First-principles data

crystal, system, functional, remark, result
reaction Rh(EtCp)(cod)* → Rh(cyclo[C(CHCH3)CHCHCHCH])(cod)* + H* on Rh(111) precovered with 5.7 NH per nm², "1.57 nm² cell, cod: 1,5-cyclooctadiene", harmonic transition-state theory on r2SCAN+rVV10//rev-vdW-DF2, "the same calculation in rev-vdW-DF2 missed its lab check on clean surfaces' barriers; the slab's lower magnetic state isn't used; may be too fast, as any rise to the separated fragments isn't counted", log10 of the forward rate constant in s⁻¹ (200 °C) 4.7; log10 of the forward rate constant in s⁻¹ (300 °C) 6.2; log10 of the forward rate constant in s⁻¹ (400 °C) 7.2
reaction Ir(EtCp)(cod)* → Ir(cod)* + (EtCp)* on Ir(211) precovered with 5.5 H per nm², "1.82 nm² cell, cod: 1,5-cyclooctadiene", harmonic transition-state theory on optB88-vdW//rev-vdW-DF2, "the same calculation in rev-vdW-DF2 missed its lab check on clean surfaces' barriers; an adsorbate's ring lies on the surface, and has nearly left its metal; the barrier may be far too high, as the path may not begin at the reactant's lowest pose; DFT didn't follow the whole path; may be too fast, as any rise to the separated fragments isn't counted", log10 of the forward rate constant in s⁻¹ (200 °C) -8.4; log10 of the forward rate constant in s⁻¹ (300 °C) -4.2; log10 of the forward rate constant in s⁻¹ (400 °C) -1.2
the reaction Mo(C6H6)(CO)3* + O* → Mo(C6H6)(CO)2* + CO2* on Mo(110) precovered with 9.1 O per nm², 1.75 nm² cell, harmonic transition-state theory on r2SCAN+rVV10//rev-vdW-DF2, "the same calculation in rev-vdW-DF2 missed its lab check on clean surfaces' barriers; the barrier may be far too high, as the path may not begin at the reactant's lowest pose; may be too fast, as any rise to the separated fragments isn't counted", "log10 of the forward rate constant in s⁻¹ (200 °C, per site at unit coverages) -37.9; log10 of the forward rate constant in s⁻¹ (300 °C, per site at unit coverages) -29.0; log10 of the forward rate constant in s⁻¹ (400 °C, per site at unit coverages) -22.7"
Ru(dmbd)(CO)₃* → Ru(CO)₃* + dmbd* on Ru(0001) + 3.8 NH/nm², "1.59 nm² cell, dmbd: 2,3-dimethylbutadiene", harmonic transition-state theory on optB88-vdW//rev-vdW-DF2, "the same calculation in rev-vdW-DF2 missed its lab check on clean surfaces' barriers; a ligand is bound by another atom than usual; a lower path may have been missed; only an estimate, as no saddle converged; may be too fast, as any rise to the separated fragments isn't counted", log10 of the forward rate constant in s⁻¹ (200 °C) -5.0; log10 of the forward rate constant in s⁻¹ (300 °C) -1.8; log10 of the forward rate constant in s⁻¹ (400 °C) 0.5
CH₃OH(ads) → CH₃O(ads) + H(ads) on tetragonal MoSi₂(110) (Mo/Si termination), -, harmonic transition-state theory on r2SCAN+rVV10//rev-vdW-DF2, the same calculation in rev-vdW-DF2 missed its lab check on barriers, "log10 of the forward rate constant in s⁻¹ (200 °C) 3.5; log10 of the forward rate constant in s⁻¹ (300 °C) 5.1; log10 of the forward rate constant in s⁻¹ (400 °C) 6.2; log10 of the backward rate constant in s⁻¹ (300 °C, per site at unit coverages) 0.9; log10 of the reaction probability per collision from the gas (300 °C) -3.2"
reaction Al(N(CH3)2)3* + Ni(tmeda)Cl2* → Al(N(CH3)2)3Cl* + Ni(tmeda)Cl* on Al-terminated NiAl(100), tmeda: tetramethylethylenediamine, harmonic transition-state theory on optB88-vdW//rev-vdW-DF2, the same calculation in rev-vdW-DF2 missed its lab check on barriers; a much lower path may exist, "log10 of the forward rate constant in s⁻¹ (200 °C, per site at unit coverages) -8.8; log10 of the forward rate constant in s⁻¹ (300 °C, per site at unit coverages) -4.8; log10 of the forward rate constant in s⁻¹ (400 °C, per site at unit coverages) -2.0; log10 of the backward rate constant in s⁻¹ (300 °C, per site at unit coverages) -3.1"
reaction Al(C2H5)(hfac)* → Al(C2H5)* + hfac* on Al/Cu-terminated θ-CuAl2(101), hfac: hexafluoroacetylacetonate, harmonic transition-state theory on optB88-vdW//rev-vdW-DF2, the same calculation in rev-vdW-DF2 missed its lab check on barriers; the surface itself rearranges, "log10 of the forward rate constant in s⁻¹ (200 °C) -1.7; log10 of the forward rate constant in s⁻¹ (300 °C) 1.0; log10 of the forward rate constant in s⁻¹ (400 °C) 2.9; log10 of the backward rate constant in s⁻¹ (300 °C, per site at unit coverages) 9.8"
the reaction Ni(CH2CHCH)* → Ni* + CH2CHCH* on Ni/Si-terminated NiSi(010) (axes b < a < c), -, harmonic transition-state theory on r2SCAN+rVV10//rev-vdW-DF2, the same calculation in rev-vdW-DF2 missed its lab check on barriers, "log10 of the forward rate constant in s⁻¹ (200 °C) 3.4; log10 of the forward rate constant in s⁻¹ (300 °C) 5.0; log10 of the forward rate constant in s⁻¹ (400 °C) 6.2; log10 of the backward rate constant in s⁻¹ (300 °C, per site at unit coverages) 3.8"
reaction AlH(CH₃)₂* → AlH(CH₃)* + CH₃* on Al/Cu-terminated η2-CuAl(001) (axes b < c < a), -, harmonic transition-state theory on optB88-vdW//rev-vdW-DF2, the same calculation in rev-vdW-DF2 missed its lab check on barriers; no saddle was found on the path, "log10 of the forward rate constant in s⁻¹ (200 °C) 12.6; log10 of the forward rate constant in s⁻¹ (300 °C) 13.0; log10 of the forward rate constant in s⁻¹ (400 °C) 13.1; log10 of the backward rate constant in s⁻¹ (300 °C, per site at unit coverages) 8.5; log10 of the reaction probability per collision from the gas (300 °C) 0.0"
formation of cyclo[C(CHCH)CHCHCHCH]* and H* from cyclo[C(CHCH₂)CHCHCHCH]* on the RuAl(110) facet with Al/Ru termination, -, harmonic transition-state theory on optB88-vdW//rev-vdW-DF2, the same calculation in rev-vdW-DF2 missed its lab check on barriers, "log10 of the forward rate constant in s⁻¹ (200 °C) 11.2; log10 of the forward rate constant in s⁻¹ (300 °C) 11.5; log10 of the forward rate constant in s⁻¹ (400 °C) 11.8; log10 of the backward rate constant in s⁻¹ (300 °C, per site at unit coverages) 8.7"
the reaction SiH4* → SiH3* + H* on Si-terminated CoSi2(111) precovered with 6.3 CH2CHCH2 per nm², 1.12 nm² cell, harmonic transition-state theory on optB88-vdW//rev-vdW-DF2, "the same calculation in rev-vdW-DF2 missed its lab check on clean surfaces' barriers; the surface itself rearranges; the barrier may be too high, as the path starts above the reactants' lowest state; the layer rearranges into a higher form than its reference, and a lower one may exist; the search may have missed a lower arrangement of the layer; the barrier may be too low, as DFT didn't follow the whole path", log10 of the forward rate constant in s⁻¹ (200 °C) -12.6; log10 of the forward rate constant in s⁻¹ (300 °C) -8.5; log10 of the forward rate constant in s⁻¹ (400 °C) -5.6
dissociation step *CH₂CCH → *CH₂ + *CHC on the (100) facet of HfN terminated by both Hf and N, -, harmonic transition-state theory on RPBE//rev-vdW-DF2, -, "log10 of the forward rate constant in s⁻¹ (200 °C) -1.5; log10 of the forward rate constant in s⁻¹ (300 °C) 1.0; log10 of the forward rate constant in s⁻¹ (400 °C) 2.7; log10 of the backward rate constant in s⁻¹ (300 °C, per site at unit coverages) 8.2"
decomposition of SiHCl₃* to SiHCl₂* + Cl* over silicon-terminated Mo₃Si(110) with preadsorbed iodine (5.9 atoms/nm²), 1.35 nm² of surface per periodic cell, harmonic transition-state theory on rev-vdW-DF2, "this method missed its lab check on clean surfaces' barriers; the layer rearranges into a higher form than its reference, and a lower one may exist; only an estimate, as no saddle converged", "log10 of the forward rate constant in s⁻¹ (200 °C) -9.0; log10 of the forward rate constant in s⁻¹ (300 °C) -5.5; log10 of the forward rate constant in s⁻¹ (400 °C) -3.0; log10 of the reaction probability per collision from the gas (300 °C, if the layer doesn't block it) -19.2"